{"formula": "Al(CH3)Br2 on Mo(111)", "xc": "detailed balance with unit sticking on rev-vdW-DF2", "remark": "this method missed its lab check on binding energies", "log10 of the desorption rate constant in s⁻¹ at 200 °C": -21.1, "log10 of the desorption rate constant in s⁻¹ at 300 °C": -14.4, "log10 of the desorption rate constant in s⁻¹ at 400 °C": -9.6}
{"formula": "Zn(C2H5)(hfac)* on Ru(0001)", "case": "hfac: hexafluoroacetylacetonate", "xc": "detailed balance with unit sticking on rev-vdW-DF2", "remark": "this method missed its lab check on binding energies", "log10 of the desorption rate constant in s⁻¹ at 200 °C": -11.6, "log10 of the desorption rate constant in s⁻¹ at 300 °C": -6.1, "log10 of the desorption rate constant in s⁻¹ at 400 °C": -2.3}
{"formula": "CH2NH on Ir(111)", "xc": "detailed balance with unit sticking on RPBE//rev-vdW-DF2", "remark": "the same calculation in rev-vdW-DF2 missed its lab check on binding energies", "log10 of the desorption rate constant in s⁻¹ at 200 °C": 8.4, "log10 of the desorption rate constant in s⁻¹ at 300 °C": 10.1, "log10 of the desorption rate constant in s⁻¹ at 400 °C": 11.2}
{"formula": "CH3C(CH2)NH2 on Rh(111)", "xc": "detailed balance with unit sticking on r2SCAN+rVV10//rev-vdW-DF2", "remark": "the same calculation in rev-vdW-DF2 missed its lab check on binding energies; the slab's lower magnetic state isn't used", "log10 of the desorption rate constant in s⁻¹ at 200 °C": -4.5, "log10 of the desorption rate constant in s⁻¹ at 300 °C": -0.5, "log10 of the desorption rate constant in s⁻¹ at 400 °C": 2.2}